Calculated properties

CrTaAs2 (P-3m1)
functional: optPBE-vdW
density of electronic states g(E) within roughly 0.4 eV on either side of the Fermi level: 0.629 states/eV per atom
highest spin magnetic moment among all atomic sites: 2.764 μ_B